Simulation summary

Ti5Nb5Ge6 (Amm2) / r²SCAN / modulus of rigidity 61 GPa / Young's modulus (Y) 162 GPa